Computed values

[r²SCAN] V4Co4Ge5 [P-43m]: density = 7.46 g/cm³, energy above the convex hull of competing phases = 271 meV/atom, cohesive energy (E_coh) = 4.46 eV/atom, density of states at the Fermi energy = 0.37 per eV per atom
[r²SCAN] cubic iron cobalt nitride (Fe3CoN) [Pm-3m, #221]: density = 7.45 g/cm³, energy above the convex hull of competing phases = 133 meV/atom, cohesive energy (E_coh) = 4.72 eV/atom, density of states at the Fermi energy = 0.96 per eV per atom
[GGA-PBE] orthorhombic potassium molybdenum ruthenium arsenide (K2Mo2RuAs3) [Amm2, #38]: density = 4.97 g/cm³, energy above the convex hull of competing phases = -51 meV/atom, cohesive energy (E_coh) = 4.16 eV/atom, density of states at the Fermi energy = 0.47 per eV per atom
[r²SCAN+rVV10] LuF3 [R-3c]: density = 5.95 g/cm³, energy above the convex hull of competing phases = 143 meV/atom, cohesive energy (E_coh) = 6.08 eV/atom; vs measured: LuF3 (Pnma): density = 8.3 g/cm³
[r²SCAN+U] RuVO2F6 [P1]: density = 3.61 g/cm³, energy above the convex hull of competing phases = 30 meV/atom, density of states at the Fermi energy = 0.45 per eV per atom
[GGA-PBE] tetragonal PbIF7 [P-421m, #113]: density = 4.40 g/cm³, energy above the convex hull of competing phases = 48 meV/atom, cohesive energy (E_coh) = 3.17 eV/atom
[r²SCAN+U] La2CoIrO6 [P21/c]: density = 8.25 g/cm³, energy above the convex hull of competing phases = -12 meV/atom
[GGA-PBE] ZrPtGe [Pnma]: density = 11.43 g/cm³, energy above the convex hull of competing phases = 13 meV/atom, cohesive energy (E_coh) = 6.15 eV/atom, density of states at the Fermi energy = 0.09 per eV per atom
[r²SCAN] orthorhombic intermetallic Re2Ir [Pnma, #62]: density = 21.67 g/cm³, energy above the convex hull of competing phases = 28 meV/atom, cohesive energy (E_coh) = 7.64 eV/atom, density of states at the Fermi energy = 0.56 per eV per atom
[r²SCAN] tetragonal intermetallic TiGa2 [I41/amd, #141]: density = 6.74 g/cm³, energy above the convex hull of competing phases = -25 meV/atom, cohesive energy (E_coh) = 3.94 eV/atom, density of states at the Fermi energy = 0.31 per eV per atom
[r²SCAN] monoclinic sodium copper gallium oxide (Na4CuGa5O10) [C2/m, #12], no spin: density = 5.44 g/cm³, cohesive energy (E_coh) = 4.42 eV/atom
[r²SCAN] Y6Fe7Al5 [R-3m]: density = 5.34 g/cm³, cohesive energy (E_coh) = 4.38 eV/atom, density of states at the Fermi energy = 0.749 per eV per atom
[r²SCAN+rVV10] tetragonal BaCrSi2O6 [I4/mmm, #139]: density = 4.06 g/cm³, energy above the convex hull of competing phases = 12 meV/atom, cohesive energy (E_coh) = 6.24 eV/atom
[r²SCAN] half-Heusler LiAlGe: density = 3.33 g/cm³, energy above the convex hull of competing phases = -153 meV/atom, cohesive energy (E_coh) = 3.37 eV/atom
[LDA] rhombohedral sodium molybdenum sulfide (Na4Mo3S8) [R3m, #160]: density = 4.05 g/cm³
[r²SCAN+U] monoclinic nickel vanadium oxide (Ni2V2O7) [C2/m, #12]: density = 4.24 g/cm³, energy above the convex hull of competing phases = 51 meV/atom
[r²SCAN] tetragonal lead palladium fluoride (PbPdF4) [I4/mcm, #140]: density = 6.90 g/cm³, energy above the convex hull of competing phases = -4 meV/atom, cohesive energy (E_coh) = 3.73 eV/atom; vs measured: density = 6.92 g/cm³ (KBrF4 type, X-ray)
[r²SCAN] orthorhombic zirconium tantalum nitride (ZrTaN3) [Cmcm, #63]: density = 9.34 g/cm³, cohesive energy (E_coh) = 7.12 eV/atom, density of states at the Fermi energy = 0.04 per eV per atom
[GGA-PBE] monoclinic thallium thorium chloride (Tl2ThCl6) [P21/c, #14]: density = 4.00 g/cm³, cohesive energy (E_coh) = 3.85 eV/atom
[GGA-PBE] NiBe2B [Fm-3m]: density = 4.68 g/cm³, energy above the convex hull of competing phases = 314 meV/atom, cohesive energy (E_coh) = 4.57 eV/atom, density of states at the Fermi energy = 0.25 per eV per atom
[r²SCAN] cubic intermetallic ZrTiBe4 [F-43m, #216], no spin: density = 4.04 g/cm³, cohesive energy (E_coh) = 4.39 eV/atom, density of states at the Fermi energy = 0.97 per eV per atom
[GGA-PBE] trigonal molybdenum ruthenium hydride (Mo2Ru6H3) [P-3m1, #164]: density = 11.13 g/cm³, energy above the convex hull of competing phases = -28 meV/atom, cohesive energy (E_coh) = 5.52 eV/atom, density of states at the Fermi energy = 0.41 per eV per atom
[r²SCAN] rhombohedral CsC2N3 [R3, #146]: density = 3.52 g/cm³, energy above the convex hull of competing phases = 34 meV/atom, cohesive energy (E_coh) = 5.25 eV/atom
[r²SCAN] K2BiAuO4 [P-1]: density = 5.84 g/cm³, energy above the convex hull of competing phases = 17 meV/atom, cohesive energy (E_coh) = 3.53 eV/atom